DFT results

formula, space group, case, theory, remark, substitution energy E_sub [eV]
Hf2TiSe4Te2, C2/m, "Sb substituting for Hf, 1 in 6", BEEF-vdW, doubtful: it includes the strain energy of another functional's geometry, 3.19
NbRu2Al, Fm-3m, "Pd substituting for Al, 1 in 8", HSE, -, 4.03
In2AuBaGe, I4mm, "Cd(In), site fraction 1/10", GGA-PBEsol, doubtful, 0.19
Al4VO7, Cmcm, "Nb(V), site fraction 1/4", HSE, doubtful, 2.78
Cu6ZnO8, I4/mmm, "Se substituting for O, 1 in 16", WC, doubtful: it includes the strain energy of another functional's geometry, 2.78
CuIr4Y2P3, P-4m2, "C(P) (4-fold site), site fraction 1/12", r²SCAN, -, 3.11
Zn7Cu2La3, C2/m, "Pd(Cu), site fraction 1/6", HSE, -, -1.23
scheelite-type strontium molybdate, I4_1/a, "As(Mo), site fraction 1/4", GGA-PBEsol, doubtful: two programs disagree under PBEsol, 5.37
tetradymite-type Bi2Te2Se, -, "Si(Se), site fraction 1/7", PET-MAD-S 1.6+D3(BJ) (machine-learned potential), -, 2.83
NaGeSbO5, C2/c, "S(O) (site 2 of 3), site fraction 1/20", GGA-PBEsol, -, 2.96
chalcopyrite silver aluminum sulfide, -, "Re(Ag), site fraction 1/8", mBEEF, doubtful: it includes the strain energy of another functional's geometry, 5.36
chalcopyrite magnesium silicon arsenide, I-42d, "Au(Mg), site fraction 1/16", r²SCAN, -, 2.04
ordered Hf0.5Ti1.5AlC, P3m1, "Zr(Ti) (site 3 of 3), site fraction 1/12", MS1, -, 0.21
AlHf3N, Cmcm, "Se(N), site fraction 1/6", GAM, doubtful: it includes the strain energy of another functional's geometry, 3.36
BiZrSc, I4/mmm, "Hf(Zr), site fraction 1/10", HSE, -, 0.34
enargite-type Cu3SbS4, -, "Co(Cu) (site 1 of 2), site fraction 1/12", r2SCAN+rVV10, doubtful: it includes the strain energy of another functional's geometry, 0.46
Sc2ZnO4, Fd-3m, "Cu substituting for Zn, 1 in 4", r2SCAN+D3(BJ)-ATM, -, 2.77
ZnLi2Si, P-3m1, "Al(Zn), site fraction 1/18", BEEF-vdW, doubtful, 0.27
Al2ZnY8, P-1, "La(Y) (next to 2 Al, 10 Y and 1 Zn), site fraction 1/24", r²SCAN, -, 0.08
Hf2CSb, R-3m, "Ge(Sb), site fraction 1/7", PET-MAD-S 1.6 (machine-learned potential), -, 0.06
Rh5Mo3, Amm2, "W(Mo) (site 3 of 3), site fraction 1/12", PET-OMat-S (machine-learned potential), -, 0.02
V10Si6C, P-31m, "W(V) (site 3 of 3), site fraction 1/20", r²SCAN, -, 0.61
Y5InGa2, Fmmm, "Tl substituting for In, 1 in 4", r²SCAN, -, 0.19
Zr3Cu4Si4, C2/m, "Hf substituting for Zr (12-fold site), 1 in 9", r²SCAN, -, 0.28
Si, Ia-3, "Be substituting for Si, 1 in 64", GGA-PBEsol, -, 0.98
ordered Ga0.375Al0.625P, Amm2, "Zn(Ga) (site 2 of 2), site fraction 1/6", PBEsol+D3(BJ), doubtful: it includes the strain energy of another functional's geometry, 1.14
delta′-dititanium nitride, -, "La(Ti), site fraction 1/20", PET-OMAD-S (machine-learned potential), -, 3.24
Sr3CaFe4O12, P4/mmm, "Ru substituting for Fe, 1 in 8", r²SCAN, doubtful, 1.04
Cu4AuLa, F-43m, "Pt(Au), site fraction 1/4", GGA-PBEsol, -, -0.16
orthorhombic germanium monosulfide, -, "Sb(Ge), site fraction 1/16", MS1, doubtful: it includes the strain energy of another functional's geometry, 1.08
IrY2Si2, C2/m, "Mn(Ir), site fraction 1/6", LDA, doubtful: it includes the strain energy of another functional's geometry, 1.53
aluminum diboride (AlB2), P6/mmm, "Ge(Al), site fraction 1/8", OFR2, -, 2.35